When C trapped at a vacancy of W in WN [Pm-3m] (C next to 5 W) is calculated with r²SCAN, the d_min(C-W) is 2.10 angstrom and the distance from C to the nearest ideal W lattice site (vacant) is 2.01 angstrom.